Simulation summary

DFT-PBEsol run on Ho5Tl4 [P6_3/mcm], (30-34) facet finished: work function = 3.58 eV
DFT (r2SCAN) run on ThCo2Ni3 [Cmmm], (130) facet finished: work function = 3.83 eV
DFT (r2SCAN) run on Ti5Al2Sn [Fmmm], (100) facet finished: work function = 4.36 eV
r²SCAN+rVV10 run on YSiTe3 [P2_1/m], (001) facet finished: work function = 5.17 eV
r²SCAN+rVV10 run on Gd3Pt5 [P-62m], (10-10) facet finished: work function = 3.78 eV
DFT (r2SCAN) run on Sr2Au3Zn5 [Ibam], (211) facet finished: work function = 3.53 eV
DFT (r2SCAN) run on TaNiGe [Pnma], (013) surface, no spin finished: work function = 4.46 eV
DFT (r2SCAN) run on CaHf3N4 [P6_3/mmc], (10-10) facet finished: work function = 2.59 eV